First-principles data

At the hybrid DFT (HSE06) level, an As dangling bond (backed by two Ga and one As) with O in place of the As near the interface of Al2O3 on As-terminated GaAs(001) (1.2 Å into the GaAs from interface 2, the lower As-terminated (001) face of GaAs against Al2O3) (remark: one site in one model; the defect moves or rebonds away from this site; this method missed its lab check) shows an Et − Ev (+1/-1), GaAs of 0.26 eV. At the TASK level, the O-substituted As dangling bond (three Ga back-bonds) near the HfO2/GaAs(110) interface (1.1 Å into the GaAs from interface 2, the lower (110) face of GaAs against HfO2) (remark: one site in one model; a metastable level in HSE06; the defect moves or rebonds away from this site; includes a wider rearrangement of the stack; the carrier is trapped on other atoms nearby; the same calculation in HSE06 missed its lab check) shows an Et − Ev (-1/-2), GaAs of 0.12 eV.